Computed values

According to LAK, B2 WMo [Pm-3m] (at 6 GPa) (remark: doubtful: it includes the strain energy of another functional's geometry) has an enthalpy relative to the CuPt type structure of -458.2 meV/atom.
At the EDIP (force field) level, 8H-SiC [P6₃mc] (biaxial ε_∥ = +0.8%, (101̄0) plane) shows an energy relative to the unstrained cell of 2.010 meV/atom and a mean in-plane stress, positive in tension of 3.840 GPa.
According to PET-OMAD-S (machine-learned potential), Pb₂ZrSnO₆ [Pmm2] (biaxial ε_∥ = +2.4%, (010) plane) has an energy relative to the unstrained cell of 11.32 meV/atom and a mean in-plane stress, positive in tension of 5.024 GPa.
According to PET-OMat-S+D3(BJ) (machine-learned potential), In₃GaSe₃S [P3m1] (biaxial ε_∥ = +3%, (0001) plane) has an energy relative to the unstrained cell of 12.53 meV/atom and a mean in-plane stress, positive in tension of 2.249 GPa.
According to DFT-r2SCAN, TiRe₃S₄Te₄ [R3m] has a formation energy of -0.60 eV per atom.
At the MACE-MPA-0 (machine-learned potential) level, In3Na5O4 [I4/mmm] (remark: without LO-TO splitting) shows a highest zone-center phonon frequency of 411 cm⁻¹.
According to MACE-MPA-0 (machine-learned potential), Ta5Nb2Ru7 [P4/mmm] has a lowest optical phonon at the zone centre (negative if imaginary) of 20.15 cm⁻¹.
According to DFT-PBEsol, Al₃As₂Sb [I4̄m2] (I4̄m2 ordering) has a computed band gap of 1.09 eV.
At the DFT-PBE level, CdZn3S2Te2 [P-4m2] shows a formation energy of -0.55 eV per atom.
At the PBE0@PBE level, CsSnClIBr [P4/mmm] shows a computed smallest direct gap of 1.445 eV.
According to PET-OMat-S (machine-learned potential), ordered Cd₀.₅Zn₀.₅Se [P6₃mc] (biaxial ε_∥ = -1.5%, (0001) plane) has a volume of 26.2 Å³ per atom.
According to DFT-PBEsol, tetragonal BaTiO₃ (biaxial ε_∥ = +1.2%, (110) plane) (remark: doubtful) has a hole mass (harmonic mean over directions) of 1.243 m_e.
At the DFT-PBEsol level, ordered W₀.₆Mo₀.₄N [P6̄m2] (+1.6% [112̄0] uniaxial strain) shows a volume of 10.1 Å³ per atom.
At the DFT-PBE level, an ultrathin sheet of SnSSe (under an in-plane biaxial strain of +1.5%) (remark: doubtful) shows a hole mass (harmonic mean over directions) of 0.983 m_e.
According to PBE+D3(BJ), Sn₂S₂SeTe [P3m1] (P3m1 configuration, 10% heteroatomic pairs) has a volume of 25.1 Å³ per atom.
According to RPBE, SnGe [F-43m] (-0.5% uniaxial strain along [111]) has a density of states within about 0.2 eV of the Fermi level of 0.044 states/eV per atom.